Simulation summary

[MACE-MPA-0 (machine-learned potential)] AlGaNP (R3m), (0001) plane strained biaxially by +1%: volume = 16.1 Å³/atom
[r2SCAN] ZnGa2SeSTe2 (P1), -1% biaxial strain in the (100) plane: total (electronic + ionic) dielectric constant = 10.7